DFT results

Within HSE06, Al on Ga's site next to Ca on Ga's site in wurtzite GaN in P63mc (charge 0, spin 1/2, about C1 symmetry, nucleus: Ga with 4 N at 1.92 to 1.96 Å, 1.96 Å from the atom with the most spin) is found to have a ⁶⁹Ga quadrupole coupling constant of 21.6 MHz, a quadrupolar asymmetry parameter ηQ of 0.27, a site spin magnetisation (Voronoi-cell integration) of -0.008 electrons, a local s-channel spin population (PAW-sphere projection) of -0.006 electrons, a p-projected spin magnetization within the atom's PAW sphere of -0.012 electrons and a d-projected spin magnetization within the atom's PAW sphere of 0.008 electrons.